First-principles data

| Crystal | Space group | Case | Functional | Result |
|---|---|---|---|---|
| LuTiO2S | P4/mmm, No. 123 | - | LAK | DOS within ~0.2 eV of EF 0.318 states/eV per atom |
| CrVSe4 | Imma | - | MACE-MPA-0 (machine-learned potential) | B0 36 GPa |
| Zn6S5Se | P3m1, No. 156 | biaxially strained by -3% in the (0001) plane, cell otherwise fixed | HSE06@PBE | calculated smallest direct gap 2.868 eV |
| Pt2Co3AgAl6 | P-3m1, No. 164 | - | PBE | formation energy -0.5 eV per atom |